Within r²SCAN, Zr$_2$Ti$_2$Cu$_2$O in #139 is found to have an E$_{form}$ of -0.89 eV atom⁻¹.

Rb$_2$K$_2$Ge$_9$ in #107 was studied in r²SCAN, where its E$_{form}$ equals -0.14 eV atom⁻¹.

Within r²SCAN, HfTi$_3$N$_4$ in #65 is found to have an E$_{form}$ of -1.91 eV atom⁻¹.

Nb$_3$N$_2$ in #71 was studied in r2SCAN+rVV10, where its E$_{form}$ equals -1.13 eV atom⁻¹.

TiNi$_9$Ge$_2$ in #123 was studied in r²SCAN, where its E$_{form}$ equals -0.32 eV atom⁻¹.

Within r²SCAN, HfRu2PdIn2 in P4/mmm is found to have an E$_{form}$ of -0.54 eV atom⁻¹.

Within r²SCAN, Lu$_2$Hf$_4$Ga$_3$N$_3$ in #63 is found to have an E$_{form}$ of -1.26 eV atom⁻¹.

Within r²SCAN, Mg$_2$TiIr$_2$ in #139 is found to have an E$_{form}$ of -0.71 eV atom⁻¹.